Computed values

Task: estimate the r2SCAN molecular dynamics result for the recoil ejection of ZnCl2 from the surface of non-crystalline InGaZnO$_4$ with OH, rearranged, then with added HCl at an areal density of 6.9 nm⁻² (kick along the outward normal to the group ZnCl2 as a whole, which has 2 Zn-Cl bonds to the surface and whose Zn lies 2.13 Å below the highest atom, 1.16 nm² cell at 0 K, one trajectory after a recoil of 2.843 eV) (remark: may be off, as the trajectory didn't conserve energy well; a learned potential made the glass).
Answer: rise of the ZnCl2 (at 343.3 fs) 3.51 Å